Simulation summary

crystal & symmetry & theory & remark & result \\
\hline
Bi$_{3}$ScS$_{6}$ & P2$_{1}$/m, no. 11 & r2SCAN meta-GGA & - & shear modulus of elasticity 18 GPa; Young's modulus 47 GPa \\
orthorhombic perovskite CaIrO$_{3}$ & - & r2SCAN meta-GGA & - & spectral width of the transparent region above the lowest plasmon frequency 0.00 eV; spectral width of the hyperbolic region 0.00 eV; C* 10; lightness L* 62; a* -6; yellowness (b*) -7 \\
perovskite Mn$_{2}$FeSbO$_{6}$ & - & r²SCAN+U & without scattering by spins & lattice thermal conductivity along the a axis at 300 K from the Boltzmann transport equation with r2SCAN+U 3.22 W/m·K; lattice thermal conductivity along the b axis at 300 K (BTE, r2SCAN+U) 3.60 W/m·K; phonon thermal conductivity in the c direction at 300 K from the BTE with r2SCAN+U force constants 3.42 W/m·K; lattice thermal conductivity along the most conductive direction at 300 K (BTE, r2SCAN+U) 3.60 W/m·K; average κ$_{L}$ at 300 K without isotope scattering (r2SCAN+U, phonon BTE) 3.43 W/m·K \\
Y3ONS2 & C2/m & TASK & - & calculated E$_{g}$^dir − E$_{g}$ (TASK) 0.09 eV \\